crystal & space group & theory & calculated E_gap [eV] \\
\hline
Sr4PbS5 & I4/m & HSE06 & 3.1 \\
NaBaCoH6 & F-43m & HSE06 & 4.4 \\